DFT results

At the r2SCAN+rVV10 level, B3-type AlN with cation-site occupancies of 25% Zn and 12.5% Ta (unstressed, disorder represented by a single Al30Zn12Ta6N48 quasirandom cell) (remark: the same calculation in HSE06 missed its lab check) shows a computed band-gap energy (counting any defect levels) of 1.25 eV.

At the r2SCAN level, H interstitial in 2:1:3 (In:Ga:Zn) amorphous In-Ga-Zn oxide (S4 (162-atom structural model)) (remark: a learned potential made the glass; the activation energy is too high, to judge by measurements) shows a long-range Em from the lowest-energy site in the +1 charge state of 1.27 eV.

At the DD-PBE0 on HSE06 geometries level, interstitial Li in alpha-quartz SiO2 (P3221) (charge 0, spin 1/2, about C1 symmetry, nucleus: O with 2 Si at 1.62 to 1.71 Å, 1.71 Å from the atom with the most spin) (remark: this charge is never the stable one; its structure isn't quite that of the measured centre) shows an isotropic hyperfine interaction with the oxygen-17 nucleus of -118 MHz, a uniaxial hyperfine constant b of the oxygen-17 nucleus (A∥ = a + 2b) of -23.3 MHz, an eQV_zz/h at the ¹⁷O nucleus of -4.06 MHz and a Voronoi atomic spin population ρ of 0.146 electrons.

According to ωB97M-V/SMD//B3LYP-D4, Si–Ge bond cleavage in Si(GeH3)(OH)2-GeH3 (SiGe cluster model) by OH⁻ and N(CH3)4⁺ in aqueous solution (3 more waters included explicitly, 1 mol dm⁻³ etchant with its components already associated, proceeds associatively) (remark: this method missed its lab check; ωB97M-V's barriers for Ge and SiGe are far above those from measured etch rates) has a gas-phase electronic contribution to the activation free energy at 25 °C of 43.2 kJ mol⁻¹, a solvation part of ΔG_act (continuum model, T = 25 °C) of -1.5 kJ mol⁻¹, a ΔZPE‡ at 25 °C of -0.5 kJ mol⁻¹, a ΔH_therm contribution to ΔG‡(25 °C) of -4.6 kJ mol⁻¹ and a -TΔS term in the Gibbs free energy barrier at 25 °C of 13.8 kJ mol⁻¹.

According to LDA on PBEsol geometries, amorphous solid Mo80C20 (quenched from the melt) (remark: a learned potential made the glass) has a total DOS per atom at the Fermi energy of 0.69 states/(eV atom).

At the CCSD(T)//ωB97X-D3(BJ) level, the gas-phase formation of SiCl3N(CH3)2 and SiH3Cl from SiCl4 and SiH3N(CH3)2 via ligand exchange (remark: not checked against measurements) shows a 298 K reaction enthalpy of -32.9 kJ mol⁻¹.

According to LDA, Ba-doped monoclinic ZrO2 (P21/c) with Ba on 3.12% of cation sites and charge-compensating vacancies on 1.56% of O sites (film constrained in plane to the (001) net of the polar phase, biaxially strained by 0%, own lowest-energy orientation, alloy modeled by one Zr31BaO63 SQS) (remark: not checked against measurements) has a pseudocubic short-axis length of 5.017 angstrom, a pseudocubic lattice parameter bpc, with apc ≤ bpc ≤ cpc of 5.232 angstrom and a length of the longest pseudocubic cell edge of 5.242 angstrom.

According to r2SCAN, a Si dangling bond (backed by three O) with added F near the interface of SiO2 on Si0.75Ge0.25(110) strained to Si (depth in a-SiO2 = 4.3 Å, relative to interface 2) (remark: one site in one model; the site was built around H, so may be tight; a lower structure may be missing; not checked against measurements) has a defect passivation energy with a reservoir of F2 molecules and a mid-gap Fermi level in Si0.75Ge0.25 (negative for an exothermic reaction) of -6.17 eV and a passivation reaction energy (negative if exothermic) from HF, releasing 1/2 H2 (Fermi level at mid-gap of Si0.75Ge0.25) of -3.35 eV.

According to r2SCAN, W in an interstitial position (W_i) in wurtzite gallium nitride (#186) (minimum-energy geometry along the jump path) (remark: a rival form or path lies close; the supercell may bias an open shell's anisotropy; not checked against measurements) has a minimum principal component of the elastic dipole tensor, charge state +2, Fermi level at the valence band maximum (positive for expansion) of 21.9 eV, a median eigenvalue of Pij for q = +2 and EF = Ev (positive = lattice expansion) of 26.6 eV and a maximum eigenvalue of the elastic dipole tensor Pij for q = +2 and EF = E_VBM (positive = expansive) of 38.1 eV.

According to HSE06 on r2SCAN geometries, an O atom (bonded to 1 In and 3 Zn; 2.68 Å from the defect) at an O vacancy (charge +2; the missing O was bonded to 1 In and 3 Zn; nearest metals Zn at 2.0 Å, In at 2.2 Å, Zn at 2.4 Å, Zn at 2.7 Å and Zn at 3.3 Å) in InGaZnO4 with an amorphous structure (remark: such values missed their lab check; a learned potential made the glass; includes a lasting rearrangement of the glass) has a C_Q(¹⁷O) of 3.06 MHz.

According to PBEsol ΔSCF on r2SCAN+rVV10 geometries, a Cl atom (bonded to Ti; one of 2 alike) of gaseous dichlorobis(cyclopentadienyl)titanium (TiCp2Cl2) (isolated molecule) has a Cl 2p3/2 XPS binding energy on the vacuum scale with single-line experimental calibration of 203.89 eV and a Cl 2p3/2 binding energy shift relative to Cl bonded to H in gas-phase HCl of -3.50 eV.

According to r2SCAN+rVV10, MoOF4 adsorbed on a full inhibitor layer of butanethiol (bound by BuSH → C4H9S* + ½ H2; 5.6 per nm²), less one molecule per cell, on bare TiN(100) (1.78 nm² cell) (remark: not checked against measurements; it binds more strongly between the inhibitors; the adsorbed precursor is ionized, so this holds only at about one per cell; the reference layer relaxed to a lower form) has an energy of molecular adsorption, with negative values meaning bound of -0.89 eV.

According to detailed balance with unit sticking on r2SCAN+rVV10//rev-vdW-DF2, POF3 adsorbed on Co(0001) (remark: the same calculation in rev-vdW-DF2 missed its lab check on binding energies; some starts fell apart, so it may be short-lived) has a log10(kd/s⁻¹) for desorption at 200 °C of 10.9, a log10(kd/s⁻¹) for desorption at 300 °C of 11.6 and a log10(kd/s⁻¹) for desorption at 400 °C of 12.1.

According to detailed balance with unit sticking on optB88-vdW//rev-vdW-DF2, CH2F2 adsorbed on Ir(211) (remark: the same calculation in rev-vdW-DF2 missed its lab check on binding energies) has a log10(kd/s⁻¹) for desorption at 200 °C of 11.8, a log10(kd/s⁻¹) for desorption at 300 °C of 12.2 and a log10(kd/s⁻¹) for desorption at 400 °C of 12.5.

According to CCSD(T)//ωB97X-D3(BJ), the process e⁻ + WCl(NH2) → WCl + NH2⁻ (dissociative attachment, gas phase) (remark: not checked against measurements; a ground state's spin is unsure) has an Eth (thermochemical, 0 K) of 3.46 eV.

According to CCSD(T)//ωB97X-D3(BJ), the dissociative attachment process e + WClBr → Br⁻ + WCl in the gas phase (remark: not checked against measurements; a ground state's spin is unsure) has an Eth (thermochemical, 0 K) of 0.60 eV.